Crystal; Symmetry; System; Functional; Remark; Equilibrium activation energy for diffusion by the interstitial mechanism, relative to its most stable site (Nb-rich limit) [eV]; Equilibrium activation energy for diffusion by the interstitial mechanism, relative to its most stable site (Si-rich limit) [eV]
NbSi₂; P6₂22; ruthenium impurity atoms dissolved, element-rich limits at μi = μi(pure element) or where a vacancy formation energy reaches zero, other compounds neglected; RPBE on r2SCAN geometries; not checked against measurements; 3.33; 4.91